Au2CuLa2 (#12) by GGA-PBEsol -> volume 23.4 Å³ per atom
HfS3Se3TiZr (#146) by SevenNet-l3i5+D3(BJ) (machine-learned potential) -> volume 21.9 Å³ per atom
Ag6AlMg (#123) by GAM -> volume 18.4 Å³ per atom
CoPTe (#198) by PET-OMAD-S (machine-learned potential) -> volume 16.1 Å³ per atom
Co3Mn (#123) by r²SCAN -> volume 11.5 Å³ per atom
Pb2Cd2BeSe5 (Cm) by GGA-PBEsol -> volume 27.8 Å³ per atom
HfO4W (#129) by r²SCAN -> volume 10.3 Å³ per atom
Ba3Sr2Nb4O15 (P3m1) by SevenNet-0+D3(BJ) (machine-learned potential) -> volume 14.3 Å³ per atom